Simulation summary

DFT-HSE06 gives isolated H adatom on an unsupported 1T-PtS₂ monolayer (remark: such values missed their lab check) a (0/+) thermodynamic transition level above the valence band edge of 1.32 eV, a donor ionization energy (0/+) of 1.37 eV, an ε(+1/0) vs. vacuum of -5.70 eV, an acceptor ionization energy (-/0) of 2.22 eV, a (-/0) thermodynamic transition level below the conduction band edge of 0.46 eV and an ε(0/-1) vs. vacuum of -4.79 eV.
optB88-vdW//rev-vdW-DF2 gives the elementary step Ru(C₂H₅)* + * → Ru(CH₃CH)* + H* on Ru(101̄1) (remark: this method puts whole depositions too far uphill) a reaction energy with each species adsorbed separately of 0.02 eV.
LC-ωPBE-D3(BJ)/SMD//B3LYP-D4 gives NH₃-induced B–O bond rupture in aqueous solution for the borosilicate glass model B(OH)₂-OSi(OH)₃ (3 extra explicit H2O, [etchant] = 1 M, associative pathway) (remark: this method missed its lab check) a Gibbs free energy of activation ΔG‡ at 25 °C for the greatest climb from the reactants or any previously reached minimum of 95.5 kJ/mol and a common logarithm of the transition-state theory (TST) rate per bond per second in 1 molar etchant at 25 °C of -3.9.
DFT-r2SCAN predicts that a Mn dopant on a Ti site in anatase titanium(IV) oxide (global-minimum configuration found for each charge state) (remark: the supercell may bias an open shell's anisotropy; not checked against measurements) has a lowest principal value of the force dipole tensor at defect charge q = -1, Fermi level at the top of the valence band (positive when it dilates the crystal) of -1.7 eV, a middle eigenvalue of the elastic dipole tensor, charge state -1, EF at the valence band maximum (positive for lattice expansion) of 4.9 eV and a largest elastic dipole eigenvalue at charge -1, Fermi energy at the valence-band maximum (positive if the lattice expands) of 4.9 eV.